Computed values

Bi solute at a Σ17 [001](410) symmetric tilt GB in fcc Cu, most stable solute configuration, Γ = 1/0.79 atoms/nm² by r2SCAN -> nearest Cu neighbor distance of the Bi solute 2.73 Å, net atomic charge of the Bi solute (Bader) 0.24 e, Voronoi volume of the Bi solute 16.3 Å^3